BaEr₂Te₄ (Pnma, no. 62), anion: Te by r2SCAN+rVV10 → hydrolysis reaction energy ΔE for H₂Te generation -0.73 eV per H₂O
CaO₅Sr₄ (I4/m, no. 87) by r2SCAN → mass density 4.74 g/cm³, energy relative to the most stable decomposition products 20 meV per atom, crystal binding energy relative to isolated atoms 5.34 eV atom⁻¹
Fe₆Ge₆Ti (P6/mmm, no. 191) by r2SCAN → mass density 7.70 g/cm³, energy relative to the most stable decomposition products 7 meV per atom, crystal binding energy relative to isolated atoms 4.45 eV atom⁻¹, density of states at the Fermi energy 0.16 per eV per atom
MnFe5 (Amm2), double counting: fixed, kelvin: 600 by r2SCAN+DMFT at 600 K with a fixed double counting, paramagnetic → gap in the paramagnetic DMFT spectral function 0.0 eV, maximum instantaneous local moment along a single axis (DMFT) 2.87 μB
Hf₃N₂Zr₅ (Ibam, no. 72) by r2SCAN → E_surf for the lowest-energy termination of the most easily formed face in the N-rich limit 1.57 J m-2, N-rich-limit work function ϕ of the energetically favoured termination of the easiest-to-form face 3.72 eV
CdGd₂Mg₃ (P6₃/mmc, no. 194) by r2SCAN → formation energy from the elements -0.20 eV atom⁻¹
Sr3Ni2Cu4P6 (Immm) by r2SCAN+rVV10 → formation energy from the elements -0.72 eV atom⁻¹
Sc8MgC5 (C2/m) by r2SCAN → atomic volume 16.8 Å³ per atom
Ba₄HfO₆ (R3̄c, no. 167) by HSE06 → theoretical minimum direct band gap 4.54 eV
Ga₁₅OsSi₈Te₈ (C2, no. 5) by r2SCAN+rVV10 → shear modulus of elasticity 33 GPa, Young modulus 83 GPa
Au₅CdCe (I4̄m2, no. 119) by r2SCAN (remark: the magnetic order is undecided) → magnetic moment 0.16 Bohr magnetons per atom
Nb₃W₅ (110) (Im3̄m, no. 229) by RPBE → O adsorption energy (RPBE) -1.896 eV